Computed values

With r2SCAN, we obtain for the (110) surface of Ta$_{2}$Nb$_{2}$CrN$_{5}$ [No. 107] (film 6.5 angstroms in thickness) (remark: not the ground state; doubtful: the cell's symmetry or starting geometry may have kept it from a lower structure) a surface energy of 1.5 J/m2.
Calculations on the (0001) surface plane of Cs2 I6 Th1 [No. 164] (13.7 Å thick film) with HSE06 yield a surface energy of 0.0 J/m2.
With PBEsol, we obtain for the (100) surface of Mn$_{2}$Fe$_{5}$Al [No. 139] (film 3.9 angstroms in thickness) (remark: doubtful) a surface energy of 2.8 J/m2.
With MACE-MPA-0 (machine-learned potential), we obtain for the (101) surface of Y$_{5}$Sc$_{4}$In$_{4}$ [No. 87] (film 13.2 angstroms in thickness) a surface energy of 1.1 J/m2.
With HSE12s, we obtain for the (100) surface of Cs$_{2}$PtH$_{4}$ [No. 136] (film 9.1 angstroms in thickness) (remark: doubtful: it includes the strain energy of another functional's geometry) a surface energy of 0.2 J/m2.
With r2SCAN, we obtain for the (100) surface of V5Ru2Fe [I4/mmm] (6.2 Å film) a surface energy of 3.0 J/m2.
With r2SCAN, we obtain for the (110) surface of TaMo$_{2}$Si$_{6}$ [No. 12] (film 8.5 angstroms in thickness) a surface energy of 2.3 J/m2.
Calculations on the (100) surface of Ba$_{8}$Ca [No. 139] (film 12.8 angstroms in thickness) with r2SCAN yield a surface energy of 0.4 J/m2.
Calculations on the (110) surface of Ru$_{4}$CuAl$_{5}$ [No. 123] (film 8.5 angstroms in thickness) with HSE06 (remark: doubtful: it includes the strain energy of another functional's geometry) yield a surface energy of 2.3 J/m2.
Calculations on the (001) surface of Ta2RuPt [C2/m] (14.5 Å film) with AM05 (remark: doubtful: it includes the strain energy of another functional's geometry) yield a surface energy of 2.7 J/m2.
Calculations on the (110) surface of Sc4Ru3Si [P4/mmm] (6.9 Å film) with r2SCAN yield a surface energy of 1.9 J/m2.
Calculations on the (11$\bar{2}$0) surface of Cd$_{2}$HgS$_{3}$ [No. 156] (film 6.2 angstroms in thickness) with PET-OMAD-S (machine-learned potential) yield a surface energy of 0.4 J/m2.
With PET-MAD-S 1.6 (machine-learned potential), we obtain for the (100) surface of Sc5Sb4S [I4/mmm] (8.1 Å film) a surface energy of 1.0 J/m2.
Calculations on the (010) surface of RbAu$_{2}$PSe$_{4}$ [No. 23] (film 12.0 angstroms in thickness) with PBEsol yield a surface energy of 0.1 J/m2.
Calculations on the (010) surface of LiP [No. 14] (film 12.3 angstroms in thickness) with r2SCAN yield a surface energy of 0.8 J/m2.
Calculations on the (001) surface of Rh8Co [I4/mmm] (7.5 Å film) with r2SCAN (remark: not the ground state; doubtful: it includes the strain energy of another functional's geometry) yield a surface energy of 2.5 J/m2.